DFT results

gas-phase ion-pair formation e⁻ + Nb(vinyl)Cl4 → Nb(vinyl)Cl3⁺ (rearranged) + Cl⁻ + e⁻; r2SCAN-D4//ωB97X-D3(BJ) (remark: not checked against measurements); thermochemical threshold E_th(0 K) 6.88 eV
gas-phase negative ion formation via e⁻ + GeClI₃ → GeI₃ + Cl⁻; PBE0-D3(BJ)//ωB97X-D3(BJ) (remark: not checked against measurements); thermochemical threshold E_th(0 K) -0.09 eV
gas-phase reaction e + TiHCl₃ → TiCl₃ + H⁺ + 2e; B2GP-PLYP-D3(BJ)//ωB97X-D3(BJ) (remark: not checked against measurements); thermochemical threshold E_th(0 K) 15.73 eV
the gas-phase dissociative electron attachment e⁻ + SiHMe(OEt) → SiHMe + OEt⁻; r2SCAN-D4//ωB97X-D3(BJ) (remark: not checked against measurements); thermochemical threshold E_th(0 K) 2.35 eV
gas-phase dissociative electron attachment e⁻ + Co(tmeda) → Co⁻ + tmeda, tmeda: tetramethylethylenediamine; ωB97M-V//ωB97X-D3(BJ) (remark: not checked against measurements; a ground state's spin is unsure); thermochemical threshold E_th(0 K) 0.08 eV
gas-phase electron-impact dissociative ionization e + RuH(CO)₃ → Ru(CO)₃⁺ + H + 2e; B2GP-PLYP-D3(BJ)//ωB97X-D3(BJ) (remark: not checked against measurements); thermochemical threshold E_th(0 K) 10.11 eV
the gas-phase ion-pair formation e⁻ + SnMe2I → SnMeI⁺ + CH3⁻ + e⁻; r2SCAN-D4//ωB97X-D3(BJ) (remark: not checked against measurements); thermochemical threshold E_th(0 K) 9.56 eV
F-loss channel forming SiFCl⁻ in DEA to gaseous SiF₂Cl; r2SCAN-D4//ωB97X-D3(BJ) (remark: not checked against measurements); thermochemical threshold E_th(0 K) 3.91 eV
ionizing collision of an electron with a free CuS molecule yielding Cu + S⁺ + 2e; PBE0-D3(BJ)//ωB97X-D3(BJ) (remark: not checked against measurements); thermochemical threshold E_th(0 K) 13.28 eV
gas-phase electron-impact dissociative ionization Hf(CF₃)Cl₃ + e⁻ → CF₃⁺ + HfCl₃ + 2e⁻; ωB97M-V//ωB97X-D3(BJ) (remark: not checked against measurements); thermochemical threshold E_th(0 K) 12.14 eV
gas-phase dissociative electron attachment e⁻ + SnMe3(dmae) → SnMe2(dmae) + CH3⁻, dmae: 2-dimethylaminoethoxo; B2GP-PLYP-D3(BJ)//ωB97X-D3(BJ) (remark: not checked against measurements); thermochemical threshold E_th(0 K) 2.77 eV
gas-phase dissociative ionization e⁻ + GaH3(thf) → GaH3⁺ (as loosely held pieces) + THF + 2 e⁻, thf: tetrahydrofuran; B2GP-PLYP-D3(BJ)//ωB97X-D3(BJ) (remark: not checked against measurements); thermochemical threshold E_th(0 K) 10.89 eV